Computed values

Q: What does r²SCAN+rVV10 give for F-substituted, OH-terminated amorphous InGaZnO4 (rearranged, 6.9 OH nm⁻² replaced) (1.16 nm² cell) (remark: from a provisional projection; one patch of a glass that a learned potential made)?
A: The initial mean ICOHP of intact In–O backbonds, surface In later bonded to 1 added F is -3.97 eV and the mean ICOHP per intact In–O back bond in the modified surface, surface In carrying 1 added F is -4.15 eV.

Task: estimate the r²SCAN+rVV10 result for initially pristine wurtzite ZnO(10-10) with HCl adsorbed at 6.0 nm⁻² (1.34 nm² cell) (remark: from a provisional projection).
Answer: initial mean ICOHP of intact Zn–O backbonds, surface Zn later bonded to 2 added Cl -2.41 eV and mean ICOHP per intact Zn–O back bond in the modified surface, surface Zn carrying 2 added Cl -1.58 eV

Task: estimate the r²SCAN+rVV10 result for originally adsorbate-free amorphous HfO2 following oxygen-to-fluorine exchange (0.8 O removed per nm², 2 F added per O removed) (1.20 nm² cell) (remark: from a provisional projection; one patch of a glass that a learned potential made).
Answer: initial mean ICOHP of intact Hf–O backbonds, surface Hf later bonded to 1 added F -4.65 eV and mean ICOHP per intact Hf–O back bond in the modified surface, surface Hf carrying 1 added F -4.74 eV

Q: What does r²SCAN+rVV10 give for a rearranged form of amorphous SiO2 with F, after replacing 4.1 O per nm² by 2 F each (1.45 nm² cell) (remark: a rebuilt layer, which a real surface needn't reach; from a provisional projection; one patch of a glass that a learned potential made)?
A: The initial mean ICOHP of intact Si–O backbonds, surface Si later bonded to 1 added F is -8.98 eV and the mean ICOHP per intact Si–O back bond in the modified surface, surface Si carrying 1 added F is -9.13 eV.

Task: estimate the r²SCAN+rVV10 result for initially bare MgO(100), after replacing 5.7 O per nm² by 2 F each (1.41 nm² cell) (remark: a rebuilt layer, which a real surface needn't reach; from a provisional projection).
Answer: initial mean ICOHP of intact Mg–O backbonds, surface Mg later bonded to 1 added F -1.40 eV and mean ICOHP per intact Mg–O back bond in the modified surface, surface Mg carrying 1 added F -1.40 eV

Q: What does r²SCAN+rVV10 give for hydroxylated rutile SnO2(110), with 4.7 terminal OH and 4.7 bridging OH per nm², after adsorbing 3.1 HCl per nm² (1.29 nm² cell) (remark: from a provisional projection; sensitive to the slab's thickness)?
A: The initial mean ICOHP of intact Sn–O backbonds, surface Sn later bonded to 1 added Cl is -4.54 eV and the mean ICOHP per intact Sn–O back bond in the modified surface, surface Sn carrying 1 added Cl is -4.51 eV.

Q: What does r²SCAN+rVV10 give for hydroxylated α-Al2O3(0001), with 15.3 bridging OH per nm², after replacing 15.3 OH per nm² by F (1.37 nm² cell) (remark: from a provisional projection)?
A: The initial mean ICOHP of intact Al–O backbonds, surface Al later bonded to 3 added F is -4.60 eV and the mean ICOHP per intact Al–O back bond in the modified surface, surface Al carrying 3 added F is -4.57 eV.

Q: What does r²SCAN+rVV10 give for HF adsorbed at 3.4 nm⁻² on hydroxylated bixbyite In2O3(111) bearing 3.4 bridge-bonded OH per nm² (1.78 nm² cell) (remark: a rebuilt layer, which a real surface needn't reach; from a provisional projection)?
A: The initial mean ICOHP of intact In–O backbonds, surface In later bonded to 1 added F is -3.59 eV and the mean ICOHP per intact In–O back bond in the modified surface, surface In carrying 1 added F is -3.30 eV.

Task: estimate the r²SCAN+rVV10 result for an otherwise bare Y2O3(111) slab in the bixbyite structure carrying 9.3 adsorbed HCl per nm² (1.94 nm² cell) (remark: a rebuilt layer, which a real surface needn't reach; from a provisional projection).
Answer: initial mean ICOHP of intact Y–O backbonds, surface Y later bonded to 2 added Cl -3.61 eV and mean ICOHP per intact Y–O back bond in the modified surface, surface Y carrying 2 added Cl -3.41 eV

Q: What does r²SCAN+rVV10 give for a rearranged form of bare β-Ga2O3(010), after adsorbing 2.9 HBr per nm² (1.37 nm² cell) (remark: from a provisional projection)?
A: The initial mean ICOHP of intact Ga–O backbonds, surface Ga later bonded to 1 added Br is -5.59 eV and the mean ICOHP per intact Ga–O back bond in the modified surface, surface Ga carrying 1 added Br is -4.35 eV.

Q: What does r²SCAN+rVV10 give for initially bare monoclinic ZrO2(-111), after adsorbing 0.8 HBr per nm² (1.33 nm² cell) (remark: from a provisional projection)?
A: The initial mean ICOHP of intact Zr–O backbonds, surface Zr later bonded to 1 added Br is -4.45 eV and the mean ICOHP per intact Zr–O back bond in the modified surface, surface Zr carrying 1 added Br is -3.96 eV.

Task: estimate the r²SCAN+rVV10 result for TiN(111), with a full layer of O in the places of the next N, after adsorbing 12.9 Cl per nm² (0.93 nm² cell) (remark: a rebuilt layer, which a real surface needn't reach; from a provisional projection).
Answer: ICOHP before modification, averaged over the intact back bonds between O and lifted surface Ti bound to 1 added Cl -4.22 eV and mean ICOHP after surface treatment for the intact titanium–oxygen back bonds of a lifted surface Ti attached to 1 added Cl -4.79 eV